Calculated properties

DFT (r2SCAN) run on Ni5Pt3(11-20) surface in #160, 4.0 Å thick finished: total magnetic moment per atom = 0.8 μ_B/atom
rev-vdW-DF2 run on Au3Mn in #194 (remark: not the ground state) finished: total magnetic moment per atom = 1.1 μ_B/atom
optPBE-vdW run on Co4Ga in I4/m finished: total magnetic moment per atom = 1.1 μ_B/atom
DFT (PBEsol) run on In3Co2(0001) surface in #164, 10.5 Å thick finished: total magnetic moment per atom = 0.1 μ_B/atom